Simulation summary

[HSE06+D3(BJ)] pyrophyllite dehydroxylate (Al2Si4O11), +1.5% uniaxial deformation along [010], cell otherwise fixed: lowest optical phonon at the zone centre (negative if imaginary) = 92.87 cm⁻¹
[r2SCAN meta-GGA] NiAs-type MgS (P63/mmc): density = 2.646 g/cm³, mean distance to the nearest neighbour = 2.606 Å, lattice constant a = 3.645 Å, lattice constant c = 6.147 Å, mean distance from the S site to its 6 nearest neighbours = 2.606 Å [observed: MgS (cubic, Fm-3m): density 2.68 g/cm³ (theoretical density)]
[SG4] BaAsF (Cmcm) (remark: doubtful): density of states within about 0.2 eV of the Fermi level = 0.157 states/eV per atom
[r²SCAN+D3(BJ)] LaIBr2 (Cmc2_1): electron effective mass = 2.07 m_e